PBE0-D3(BJ)//ωB97X-D3(BJ) predicts that an intermediate of the gas-phase ligand exchange Co(tmeda)Cl2 + AlH3 → CoH(tmeda)Cl + AlH2Cl (quartet, with both the old and the new bonds; tmeda: tetramethylethylenediamine) (remark: not checked against measurements) has a ΔH_298 with respect to the isolated reactants of -123.1 kJ/mol.

ωB97M-V//ωB97X-D3(BJ) gives the reactant-side complex (gas-phase oxidative addition, RuCl2(CO)2 + HCl → RuHCl3(CO)2) (multiplicity: singlet) (remark: not checked against measurements) a ΔH_298 with respect to the isolated reactants of -66.1 kJ/mol.

PW6B95-D3(BJ)//ωB97X-D3(BJ) predicts that the reactant complex of the gas-phase abstraction Ru(EtCp)2 + CH3 → Ru(cyclo[C(CHCH3)CHCHCHCH])(EtCp) + CH4 (doublet spin state) (remark: not checked against measurements) has a ΔH_298 with respect to the isolated reactants of -5.9 kJ/mol.

ωB97M-V//ωB97X-D3(BJ) predicts that the reactant-side complex (gas-phase ligand exchange, AlCl3 + SiH(CH3)3 → AlHCl2 + SiCl(CH3)3) (multiplicity: singlet) (remark: not checked against measurements) has a ΔH_298 with respect to the isolated reactants of -58.1 kJ/mol.

PW6B95-D3(BJ)//ωB97X-D3(BJ) predicts that the gas-phase adduct of TiF<sub>4</sub> with SiH<sub>3</sub>N(CH<sub>3</sub>)<sub>2</sub> preceding ligand exchange to Ti(N(CH<sub>3</sub>)<sub>2</sub>)F<sub>3</sub> and SiH<sub>3</sub>F (singlet state) (remark: not checked against measurements) has a ΔH_298 with respect to the isolated reactants of -64.8 kJ/mol.

r²SCAN-D4//ωB97X-D3(BJ) predicts that the reactant complex of the gas-phase reaction RuCp2 + SiH(OSiH3)3 → RuHCp + Si(OSiH3)3(cyclo[CHCHCHCHCH]) (singlet; second reactant: a molecular model of a hydride; surface modeled: silica) (remark: not checked against measurements) has a ΔH_298 with respect to the isolated reactants of 87.1 kJ/mol.

PBE0-D3(BJ)//ωB97X-D3(BJ) predicts that the product complex of the gas-phase ligand exchange Ru(CH3)Cp(CO)2 + BH3 → RuHCp(CO)2 + BH2CH3 (singlet state) (remark: not checked against measurements) has a ΔH_298 with respect to the isolated reactants of -121.1 kJ/mol.

PBE0-D3(BJ)//ωB97X-D3(BJ) predicts that the reactant complex of the gas-phase protolysis Co(tmeda)Cl2 + CH3OH → Co(tmeda)(CH3O)Cl + HCl (quartet; tmeda: tetramethylethylenediamine) (remark: not checked against measurements) has a ΔH_298 with respect to the isolated reactants of -42.7 kJ/mol.

r²SCAN-D4//ωB97X-D3(BJ) predicts that the reactant complex of the gas-phase reaction MoOF4 + SiH(OSiH3)3 → Mo(Si(OSiH3)3)(OH)F4 (singlet; second reactant: a molecular model of a hydride; surface modeled: silica) (remark: not checked against measurements) has a ΔH_298 with respect to the isolated reactants of -54.4 kJ/mol.

r²SCAN-D4//ωB97X-D3(BJ) gives the reactant complex of the gas-phase reaction Al(CH3CH(CH3)O)(CH3)2 + SiH(NH2)3 → AlH(CH3CH(CH3)O)(CH3) + Si(CH3)(NH2)3 (singlet; second reactant: a molecular model of a hydride on nitride; surface modeled: silicon nitride) (remark: not checked against measurements) a ΔH_298 with respect to the isolated reactants of -111.4 kJ/mol.

PBE0-D3(BJ)//ωB97X-D3(BJ) predicts that the reactant complex (RC) for MoCl<sub>5</sub> + HN(CH<sub>3</sub>)<sub>2</sub> → Mo(N(CH<sub>3</sub>)<sub>2</sub>)Cl<sub>4</sub> + HCl (protolysis, gas phase) (doublet spin state) (remark: not checked against measurements) has a ΔH_298 with respect to the isolated reactants of -114.6 kJ/mol.

ωB97M-V//ωB97X-D3(BJ) predicts that the prereactive complex (MoOF<sub>4</sub> + Si(OH)<sub>2</sub>(OSiH<sub>3</sub>)<sub>2</sub> → MoO(OSi(OH)(OSiH<sub>3</sub>)<sub>2</sub>)F<sub>3</sub> + HF, gas phase) (singlet; second reactant: a molecular model of a geminal silanol; surface modeled: silica) (remark: not checked against measurements) has a ΔH_298 with respect to the isolated reactants of -76.0 kJ/mol.

PW6B95-D3(BJ)//ωB97X-D3(BJ) predicts that the product complex of the gas-phase reaction Hf(CH3)2Cp2 + SiH(NH2)3 → HfH(CH3)Cp2 + Si(CH3)(NH2)3 (singlet; second reactant: a molecular model of a hydride on nitride; surface modeled: silicon nitride) (remark: not checked against measurements) has a ΔH_298 with respect to the isolated reactants of -62.2 kJ/mol.

PW6B95-D3(BJ)//ωB97X-D3(BJ) gives the reactant complex of the gas-phase abstraction Ni(tmeda)Cl2 + CH3 → Ni(tmeda)Cl + CH3Cl (doublet; tmeda: tetramethylethylenediamine) (remark: not checked against measurements; spin-contaminated) a ΔH_298 with respect to the isolated reactants of -62.8 kJ/mol.

PBE0-D3(BJ)//ωB97X-D3(BJ) gives the entrance-channel complex of the gas-phase Al(CH<sub>3</sub>)<sub>2</sub>Cl + H → Al(CH<sub>2</sub>)(CH<sub>3</sub>)Cl + H<sub>2</sub> abstraction (doublet spin state) (remark: not checked against measurements) a ΔH_298 with respect to the isolated reactants of -33.8 kJ/mol.

ωB97M-V//ωB97X-D3(BJ) predicts that the product complex of the gas-phase reaction RuCp2 + Si(NH2)4 → Ru(NHSi(NH2)3)Cp + CpH (singlet; second reactant: a molecular model of an amino group; surface modeled: silicon nitride) (remark: not checked against measurements) has a ΔH_298 with respect to the isolated reactants of 158.6 kJ/mol.

PBE0-D3(BJ)//ωB97X-D3(BJ) predicts that the product complex of the gas-phase ligand exchange MoCl5 + Zn(C2H5)2 → Mo(C2H5)Cl4 + Zn(C2H5)Cl (doublet) (remark: not checked against measurements) has a ΔH_298 with respect to the isolated reactants of -172.8 kJ/mol.

PW6B95-D3(BJ)//ωB97X-D3(BJ) gives the complex of Ga(C<sub>2</sub>H<sub>5</sub>)<sub>2</sub>(CH<sub>3</sub>) with Al(C<sub>2</sub>H<sub>5</sub>)(CH<sub>3</sub>)<sub>2</sub> formed when Ga(C<sub>2</sub>H<sub>5</sub>)<sub>3</sub> and Al(CH<sub>3</sub>)<sub>3</sub> exchange ligands in the gas phase (singlet state) (remark: not checked against measurements) a ΔH_298 with respect to the isolated reactants of -63.8 kJ/mol.

PW6B95-D3(BJ)//ωB97X-D3(BJ) predicts that the pre-reactive complex for HfCl<sub>4</sub> + cyclo-(OSiH<sub>2</sub>OSiH<sub>2</sub>OSiH<sub>2</sub>OSiH<sub>2</sub>) → Hf(OSiH<sub>2</sub>OSiH<sub>2</sub>OSiH<sub>2</sub>OSiH<sub>2</sub>Cl)Cl<sub>3</sub> (gas phase) (singlet; second reactant: a molecular model of a siloxane ring of four Si; surface modeled: silica) (remark: not checked against measurements) has a ΔH_298 with respect to the isolated reactants of -55.6 kJ/mol.

PW6B95-D3(BJ)//ωB97X-D3(BJ) predicts that the prereaction complex in the gas-phase formation of Mo(OSi(OSiH<sub>3</sub>)<sub>3</sub>)(OH)Cl<sub>4</sub> from MoOCl<sub>4</sub> and Si(OH)(OSiH<sub>3</sub>)<sub>3</sub> (singlet; second reactant: a molecular model of a lone silanol; surface modeled: silica) (remark: not checked against measurements) has a ΔH_298 with respect to the isolated reactants of -74.2 kJ/mol.

ωB97M-V//ωB97X-D3(BJ) gives the product complex of the gas-phase ligand exchange AlF3 + SiH2I2 → AlF2I + SiH2FI (singlet) (remark: not checked against measurements) a ΔH_298 with respect to the isolated reactants of -85.3 kJ/mol.

ωB97M-V//ωB97X-D3(BJ) predicts that the reactant complex (RC) for MoOF<sub>4</sub> + Si(NH<sub>2</sub>)<sub>4</sub> → MoO(NH<sub>2</sub>)F<sub>3</sub> + SiF(NH<sub>2</sub>)<sub>3</sub> in the gas phase (singlet; second reactant: a molecular model of an amino group; surface modeled: silicon nitride) (remark: not checked against measurements) has a ΔH_298 with respect to the isolated reactants of -99.0 kJ/mol.

PW6B95-D3(BJ)//ωB97X-D3(BJ) gives the product complex (PC) of CH<sub>3</sub>CH<sub>2</sub>SH(g) + Si(O)(OSiH<sub>3</sub>)<sub>3</sub>(g) → CH<sub>3</sub>CHSH(g) + Si(OH)(OSiH<sub>3</sub>)<sub>3</sub>(g) (doublet; second reactant: a molecular model of a non-bridging oxygen, which is an Si-O radical; surface modeled: silica) (remark: not checked against measurements) a ΔH_298 with respect to the isolated reactants of -145.3 kJ/mol.

PW6B95-D3(BJ)//ωB97X-D3(BJ) gives the complex of AlH(CH<sub>3</sub>)I with Al(CH<sub>3</sub>)I<sub>2</sub> formed when AlH(CH<sub>3</sub>)<sub>2</sub> and AlI<sub>3</sub> exchange ligands in the gas phase (singlet state) (remark: not checked against measurements) a ΔH_298 with respect to the isolated reactants of -152.6 kJ/mol.

ωB97M-V//ωB97X-D3(BJ) gives the pre-reactive complex for CH<sub>3</sub>C(O)OH + cyclo-(NHSiH<sub>2</sub>NHSiH<sub>2</sub>) → CH<sub>3</sub>C(O)OSiH<sub>2</sub>NHSiH<sub>2</sub>NH<sub>2</sub> (gas phase) (singlet; second reactant: a molecular model of a silazane ring of two Si; surface modeled: silicon nitride) (remark: not checked against measurements; a structure keeps a stray imaginary mode) a ΔH_298 with respect to the isolated reactants of -34.2 kJ/mol.

PBE0-D3(BJ)//ωB97X-D3(BJ) predicts that the reactant complex of the gas-phase reaction Si(CH3)3(NHSi(CH3)3) + HOSiH2OSiH2OH → Si(CH3)3(OSiH2OSiH2OH) + Si(CH3)3(NH2) (singlet; second reactant: a molecular model of a pair of neighbouring silanols; surface modeled: silica) (remark: not checked against measurements) has a ΔH_298 with respect to the isolated reactants of -51.3 kJ/mol.

ωB97M-V//ωB97X-D3(BJ) predicts that the complex of ScBr2Cl with AlBrCl2 formed when ScBr3 and AlCl3 exchange ligands in the gas phase (multiplicity: singlet) (remark: not checked against measurements) has a ΔH_298 with respect to the isolated reactants of -158.7 kJ/mol.

PBE0-D3(BJ)//ωB97X-D3(BJ) gives the reactant complex of the gas-phase oxygen transfer Co(CO)2(NO) + N2O → CoO(CO)2(NO) + N2 (singlet) (remark: not checked against measurements; spin-contaminated) a ΔH_298 with respect to the isolated reactants of -47.5 kJ/mol.

PW6B95-D3(BJ)//ωB97X-D3(BJ) gives an intermediate of the gas-phase ligand exchange Cu(Me-amd) + BH3 → CuH + BH2N(C(CH3)(NCH3))(CH3) (singlet, with both the old and the new bonds; Me-amd: N,N'-dimethylacetamidinate) (remark: not checked against measurements) a ΔH_298 with respect to the isolated reactants of -266.4 kJ/mol.

ωB97M-V//ωB97X-D3(BJ) gives the reactant complex (RC) of the protolysis Ga(C<sub>2</sub>H<sub>5</sub>)<sub>3</sub>(g) + CH<sub>3</sub>OH(g) → Ga(C<sub>2</sub>H<sub>5</sub>)<sub>2</sub>(CH<sub>3</sub>O)(g) + C<sub>2</sub>H<sub>6</sub>(g) (singlet state) (remark: not checked against measurements) a ΔH_298 with respect to the isolated reactants of -53.9 kJ/mol.

PBE0-D3(BJ)//ωB97X-D3(BJ) gives the entrance-channel complex of the gas-phase SnCl<sub>2</sub> + H → SnCl + HCl abstraction (doublet spin state) (remark: not checked against measurements) a ΔH_298 with respect to the isolated reactants of -102.6 kJ/mol.

r²SCAN-D4//ωB97X-D3(BJ) predicts that an intermediate of the gas-phase ligand exchange Rh(hfac)(CO)2 + AlH3 → RhH(CO)2 + AlH2(hfac) (singlet, with both the old and the new bonds; hfac: hexafluoroacetylacetonate) (remark: not checked against measurements) has a ΔH_298 with respect to the isolated reactants of -134.1 kJ/mol.